Calculated properties

A neutral S vacancy in SnSCNF (Pnma) (40-atom cell, from the pure elements) was studied in PET-OMat-S (machine-learned potential) (remark: doubtful: it includes the strain energy of another functional's geometry), where its formation enthalpy equals 1.20 eV. Within r²SCAN+SOC, V_Te× (next to 1 Hf and 2 Ti) in a sheet of TiHf₂Se₂Te₄ (27-atom supercell, referenced to the pure elements) (remark: doubtful: it includes the strain energy of another functional's geometry) is found to have a formation enthalpy of 2.01 eV. Within r²SCAN+SOC, V_Pd× (next to 2 Au, 6 Pd and 4 Zn) in Zn₂Au₂Pd₅ (C2/m, no. 12) (36-atom supercell, referenced to the pure elements) (remark: doubtful: it includes the strain energy of another functional's geometry) is found to have a formation enthalpy of 0.98 eV. A neutral O vacancy (site 6 of 7) in BaCuP2O7 (P-1) (44-atom cell, from the pure elements) was studied in AM05 (remark: doubtful: it includes the strain energy of another functional's geometry), where its formation enthalpy equals 3.68 eV. Within SevenNet-0 (machine-learned potential), a neutral vanadium-on-Ti antisite defect in V₇Ti (R3̄m, no. 166) (32-atom simulation cell, Ti-rich chemical potentials) is found to have a formation enthalpy of -0.34 eV. Hᵢ× in AlCu₇ (Fm3̄m, no. 225) (32-atom simulation cell, Al-rich chemical potentials) was studied in r²SCAN+D3(BJ), where its formation enthalpy equals 0.46 eV. Within DFT-HSE06, V_P× (site 1 of 4) in Al₆NP₄As (Pm, no. 6) (24-atom supercell, referenced to the pure elements) (remark: doubtful: it includes the strain energy of another functional's geometry) is found to have a formation enthalpy of 3.53 eV. V_Si× (site 2 of 3) in Pt₃IrCa₂Si₄ (P4̄m2, no. 115) (30-atom supercell, referenced to the pure elements) was studied in DFT-HSE06 (remark: doubtful: it includes the strain energy of another functional's geometry), where its formation enthalpy equals 1.45 eV. Within BEEF-vdW, V_In× (7-fold site) in In₇Ni₃ (Im3̄m, no. 229) (40-atom simulation cell, Ni-rich chemical potentials) (remark: doubtful: it includes the strain energy of another functional's geometry) is found to have a formation enthalpy of 0.52 eV. A neutral H interstitial in Ba3Hf2MnO9 (P-3m1) (30-atom cell, from the pure elements) was studied in BLYP (remark: doubtful: it includes the strain energy of another functional's geometry), where its formation enthalpy equals 1.25 eV. Within DFT-r2SCAN, V_Al× (8-fold site) in Al₃AgCo₂ (P4/mmm, no. 123) (24-atom supercell, referenced to the pure elements) is found to have a formation enthalpy of 3.22 eV. Within PET-OMat-S (machine-learned potential), Cᵢ× in In₂ZnPdPt₂Ti₃ (Amm2, no. 38) (27-atom supercell, referenced to the pure elements) (remark: doubtful: it relaxed to a cell whose proportions differ from the given one's by over 8%) is found to have a formation enthalpy of 1.00 eV. Within SevenNet-l3i5 (machine-learned potential), V_Te× in HfPTe (C2/m, no. 12) (30-atom supercell, referenced to the pure elements) (remark: doubtful: it relaxed to a cell whose proportions differ from the given one's by over 8%) is found to have a formation enthalpy of 1.56 eV. La_Ni× (next to 3 Ga, 1 La, 3 Ni and 3 Y) in Ga₂Ni₄YLa (P6̄m2, no. 187) (32-atom supercell, referenced to the pure elements) was studied in DFT-PBEsol, where its formation enthalpy equals 2.29 eV. Within DFT (LDA), Gaᵢ× in Ga₄AgBa₂Ge₃ (P4̄m2, no. 115) (30-atom supercell, referenced to the pure elements) (remark: doubtful: it includes the strain energy of another functional's geometry) is found to have a formation enthalpy of 0.99 eV. S_Se× in Y₂SSeH₂ (P3̄m1, no. 164) (54-atom supercell, referenced to the pure elements) was studied in DFT-HSE06, where its formation enthalpy equals -0.28 eV.